## (2×1) Si(100) with H on every dimer atom, one each, etch step F2(g) → 2 F (together on a further Si), with the surface's Si-Si and Si-H parted, and Si-H formed (the first reaction of F2 near the Si-Si dimer bond of (*Si)2(*SiH)SiF), 1.18 nm² slab cell
transition-state theory on HSE06-D3(BJ)//r2SCAN+rVV10 results
remark: r2SCAN+rVV10 missed its lab check on barriers; another bond may react more easily; the saddle may be that of another motion
log10 of the reaction rate per free site (s⁻¹) from the gas at 1 Torr and 25 °C: 3.2
log10 of the reaction rate per free site (s⁻¹) from the gas at 1 Torr and 250 °C: 3.4
log10 of the reaction rate per free site (s⁻¹) from the gas at 1 Torr and 600 °C: 3.7

## Ge(110) with H termination away from the reaction site, reaction Si2Cl6(g) → Si2Cl5* + Cl* (dissociative adsorption) at two bonded surface atoms (bare Ge and bare Ge), in-plane supercell area 1.36 nm²
transition-state theory on r2SCAN+rVV10 results
remark: this method missed its lab check on barriers
log10 of the reaction rate per free site in s⁻¹ from the gas at 1 Torr and 300 °C: -1.2
log10 of the reaction rate per free site in s⁻¹ from the gas at 1 Torr and 400 °C: -1.0
log10 of the reaction rate per free site in s⁻¹ from the gas at 1 Torr and 500 °C: -0.9
common logarithm of the rate constant in s⁻¹ for the adsorbed reactant to cross the barrier at 300 °C: 7.5
common logarithm of the rate constant in s⁻¹ for the adsorbed reactant to cross the barrier at 400 °C: 8.1
common logarithm of the rate constant in s⁻¹ for the adsorbed reactant to cross the barrier at 500 °C: 8.6

## α-cristobalite SiO2(101) with 4.9 single silanols per nm², reaction O-SiHCl2* + H2 → O-SiH2Cl* + HCl (co-reactant's ligand exchange; following O-H* + SiHCl3 → O-SiHCl2* + HCl; the grafted Si is bonded to one O of the surface), 1.63 nm² cell
transition-state theory on HSE06-D3(BJ)//r2SCAN+rVV10 with a ωB97M-V cluster correction results
remark: r2SCAN+rVV10 missed its lab check on barriers
log10 of the reaction rate per free site (s⁻¹) from the gas phase at 1 Torr and 100 °C: -25.6
log10 of the reaction rate per free site (s⁻¹) from the gas phase at 1 Torr and 200 °C: -19.3
log10 of the reaction rate per free site (s⁻¹) from the gas phase at 1 Torr and 300 °C: -15.2
log10 of the reaction rate per free site (s⁻¹) from the gas phase at 1 Torr and 400 °C: -12.3

## 4H-SiC(0001) with a single hydrogen atom chemisorbed on each first-layer Si atom, etch step (*C)3Si• + SF4(g) → (*C)3SiF + SF3(g) (the dangling bond taking F from SF4), A_cell = 0.98 nm²
transition-state theory on r2SCAN+rVV10 results
remark: this method missed its lab check on barriers; on the hexagonally stacked one of this polytype's two terraces; semilocal DFT tends to lower or remove radicals' barriers
log10 of the reaction rate per free site in s⁻¹ from the gas phase at 1 Torr and 25 °C: -0.8
log10 of the reaction rate per free site in s⁻¹ from the gas phase at 1 Torr and 250 °C: 0.7
log10 of the reaction rate per free site in s⁻¹ from the gas phase at 1 Torr and 600 °C: 1.6
log10 of the rate constant in s⁻¹ for passage from the adsorbed state through the TS at 25 °C: 4.8
log10 of the rate constant in s⁻¹ for passage from the adsorbed state through the TS at 250 °C: 8.4
log10 of the rate constant in s⁻¹ for passage from the adsorbed state through the TS at 600 °C: 10.3

## β-Si3N4(0001) with 6.0 F and 6.0 NH per nm², etch step (*N)SiF3 + CH3F(g) → *N(CH3) + SiF4(g) (CH3F breaking the last Si-N back bond; once the site has reacted with 2 HF), 1.50 nm² cell
transition-state theory on RPBE//r2SCAN+rVV10 results
remark: r2SCAN+rVV10 missed its lab check on barriers
log10 of the reaction rate per free site in s⁻¹ from the gas phase at 1 Torr and 25 °C: -54.8
log10 of the reaction rate per free site in s⁻¹ from the gas phase at 1 Torr and 250 °C: -30.7
log10 of the reaction rate per free site in s⁻¹ from the gas phase at 1 Torr and 600 °C: -17.7

## adsorbate-free α-Al2O3(0001), etch step Cl2(g) → Cl (on 1 Al) + Cl (on 1 O), with the surface's O-Al formed (Cl2 breaking its Cl-Cl bond), 1.37 nm² slab cell
transition-state theory on HSE06-D3(BJ)//r2SCAN+rVV10 results
remark: not checked against measurements
log10 of the reaction rate per free site (s⁻¹) from the gas at 1 Torr and 25 °C: 4.2
log10 of the reaction rate per free site (s⁻¹) from the gas at 1 Torr and 250 °C: 3.3
log10 of the reaction rate per free site (s⁻¹) from the gas at 1 Torr and 600 °C: 3.0
lg(k/s⁻¹) at 25 °C, reactant already adsorbed: 5.7
lg(k/s⁻¹) at 250 °C, reactant already adsorbed: 8.5
lg(k/s⁻¹) at 600 °C, reactant already adsorbed: 10.1